Computed values

r2SCAN gives TaV2Ru3 (P4/mmm) a bare plasma frequency ωpl of 4.33 eV, an RMS Fermi velocity of 3.71 ×10⁵ m/s, an electrical resistivity times electron MFP of 11.6 ×10⁻¹⁶ Ω m², a lowest plasma frequency ωp of 2.40 eV, a maximum plasma frequency of 5.03 eV and a ρ0λ along the best axis of 8.94 ×10⁻¹⁶ Ω m².
r2SCAN predicts that Y2Ru2Al (Cmce) has a bare plasma frequency ωpl of 3.09 eV, an RMS Fermi velocity of 3.44 ×10⁵ m/s, an electrical resistivity times electron MFP of 19.3 ×10⁻¹⁶ Ω m², a lowest plasma frequency ωp of 2.92 eV, a maximum plasma frequency of 3.29 eV and a ρ0λ along the best axis of 16.1 ×10⁻¹⁶ Ω m².
r2SCAN gives Sc3AgS (Pnma) a bare plasma frequency ωpl of 1.95 eV, an RMS Fermi velocity of 2.23 ×10⁵ m/s, an electrical resistivity times electron MFP of 31.1 ×10⁻¹⁶ Ω m², a lowest plasma frequency ωp of 0.99 eV, a maximum plasma frequency of 2.84 eV and a ρ0λ along the best axis of 16.1 ×10⁻¹⁶ Ω m².
r2SCAN+U predicts that MgNiAu2O6 (C2/c) has a bare plasma frequency ωpl of 1.30 eV, an RMS Fermi velocity of 1.47 ×10⁵ m/s, an electrical resistivity times electron MFP of 47.1 ×10⁻¹⁶ Ω m², a lowest plasma frequency ωp of 0.71 eV, a maximum plasma frequency of 1.79 eV and a ρ0λ along the best axis of 27.2 ×10⁻¹⁶ Ω m².
r2SCAN predicts that Sc5MgAl6 (Immm) has a bare plasma frequency ωpl of 2.83 eV, an RMS Fermi velocity of 3.72 ×10⁵ m/s, an electrical resistivity times electron MFP of 26.3 ×10⁻¹⁶ Ω m², a lowest plasma frequency ωp of 2.43 eV, a maximum plasma frequency of 3.18 eV and a ρ0λ along the best axis of 20.7 ×10⁻¹⁶ Ω m².
r2SCAN predicts that SrPtGe (P2_13) has a bare plasma frequency ωpl of 2.75 eV, an RMS Fermi velocity of 6.23 ×10⁵ m/s and an electrical resistivity times electron MFP of 41.0 ×10⁻¹⁶ Ω m².
r2SCAN gives SrMgPtZn2 (Imm2) a bare plasma frequency ωpl of 5.03 eV, an RMS Fermi velocity of 7.07 ×10⁵ m/s, an electrical resistivity times electron MFP of 15.0 ×10⁻¹⁶ Ω m², a lowest plasma frequency ωp of 4.55 eV, a maximum plasma frequency of 5.39 eV and a ρ0λ along the best axis of 12.6 ×10⁻¹⁶ Ω m².
r2SCAN gives La2AgAu4Al3 (P-4m2) a bare plasma frequency ωpl of 4.20 eV, an RMS Fermi velocity of 5.28 ×10⁵ m/s, an electrical resistivity times electron MFP of 16.4 ×10⁻¹⁶ Ω m², a lowest plasma frequency ωp of 2.88 eV, a maximum plasma frequency of 4.72 eV and a ρ0λ along the best axis of 13.1 ×10⁻¹⁶ Ω m².
r2SCAN gives Pa2BeB10 (Pbam) a bare plasma frequency ωpl of 3.33 eV, an RMS Fermi velocity of 2.84 ×10⁵ m/s, an electrical resistivity times electron MFP of 14.0 ×10⁻¹⁶ Ω m², a lowest plasma frequency ωp of 3.10 eV, a maximum plasma frequency of 3.70 eV and a ρ0λ along the best axis of 12.1 ×10⁻¹⁶ Ω m².
r2SCAN gives Au8Zn2Al (C2/m) a bare plasma frequency ωpl of 6.60 eV, an RMS Fermi velocity of 10.1 ×10⁵ m/s, an electrical resistivity times electron MFP of 12.2 ×10⁻¹⁶ Ω m², a lowest plasma frequency ωp of 5.97 eV, a maximum plasma frequency of 7.17 eV and a ρ0λ along the best axis of 10.7 ×10⁻¹⁶ Ω m².
r2SCAN gives La2Ir3CuSn4 (P-4m2) a bare plasma frequency ωpl of 3.82 eV, an RMS Fermi velocity of 4.64 ×10⁵ m/s, an electrical resistivity times electron MFP of 16.7 ×10⁻¹⁶ Ω m², a lowest plasma frequency ωp of 2.04 eV, a maximum plasma frequency of 4.45 eV and a ρ0λ along the best axis of 12.3 ×10⁻¹⁶ Ω m².
r2SCAN predicts that NbVSi (Pnma) has a bare plasma frequency ωpl of 3.12 eV, an RMS Fermi velocity of 3.83 ×10⁵ m/s, an electrical resistivity times electron MFP of 20.1 ×10⁻¹⁶ Ω m², a lowest plasma frequency ωp of 2.70 eV, a maximum plasma frequency of 3.41 eV and a ρ0λ along the best axis of 16.9 ×10⁻¹⁶ Ω m².